We ran r²SCAN+D3(BJ)-ATM on GaIn6SbAs6 (No. 160) and found that its E_f is -0.4 eV per atom.
We ran PBEsol on Al2NiRuTi2 (No. 187) and found that its E_f is -0.5 eV per atom.
We ran PET-OMat-S (machine-learned potential) on SrRhGe3 (I4mm) and found that its E_f is -0.6 eV per atom.
When AlCuPtZr (No. 216) is calculated with HSE06, the E_f is -0.9 eV per atom.
When ordered IrIn0.5Ga0.5 (No. 123) is calculated with PBEsol, the E_f is -0.2 eV per atom.
We ran r²SCAN+SOC on KBr3 (No. 2) and found that its E_f is -1.1 eV per atom.
When Al5Ga (No. 164) is calculated with LDA, the E_f is 0.0 eV per atom.
When Ru2MoNb3 (No. 123) is calculated with PBEsol, the E_f is -0.2 eV per atom.
When Au3Nb (No. 123) is calculated with PET-OMat-S (machine-learned potential), the E_f is -0.1 eV per atom.
When Cs2AgPBr6 (Fm-3m) is calculated with SevenNet-l3i5 (machine-learned potential), the E_f is -1.0 eV per atom.
When Hf3W2 (R-3m) is calculated with LDA, the E_f is 0.0 eV per atom.
We ran r2SCAN on Sn4SSe2Te (No. 10) and found that its E_f is -0.3 eV per atom.
We ran r²SCAN+D3(BJ)+SOC on BiHgLiF6 (No. 143) and found that its E_f is -2.3 eV per atom.
When AlGa2In2As5 (No. 160) is calculated with r2SCAN, the E_f is -0.4 eV per atom.
We ran HSE06 on TaGaF6 (Fm-3m) and found that its E_f is -3.0 eV per atom.
When GaLa4PS2 (No. 10) is calculated with rev-vdW-DF2 (remark: doubtful: it includes the strain energy of another functional's geometry), the E_f is -1.7 eV per atom.
We ran r2SCAN on RuHfK2O6 (No. 225) (remark: doubtful: the cells may be in different spin or electronic states, so their differences needn't come from the stated change) and found that its E_f is -2.1 eV per atom.
When ZrNiF6 (No. 148) is calculated with LDA (remark: doubtful: it includes the strain energy of another functional's geometry), the E_f is -3.1 eV per atom.
Measurements on MgWO4 (P2/c) find a formation enthalpy of -345.2 kcal/mol (298 K). We ran MS1 on MgWO4 (I41/a) and found that its E_f is -2.3 eV per atom.
We ran PET-OMAD-S (machine-learned potential) on ZnHg2Mg3S6 (No. 156) and found that its E_f is -0.9 eV per atom.
When Mn3HgS2Te2 (No. 160) is calculated with r²SCAN+rVV10 (remark: not the ground state), the E_f is -0.6 eV per atom.
We ran HSE06 on MgHgF4 (P4/mmm) and found that its E_f is -2.5 eV per atom.
When ZnHgMg4O6 (No. 164) is calculated with LDA, the E_f is -2.3 eV per atom.
When AlNi (Pm-3m) is measured, the formation enthalpy is -117.6 kJ/mol (298 K). When AlNi (No. 12) is calculated with RPA@r²SCAN, the E_f is -0.5 eV per atom.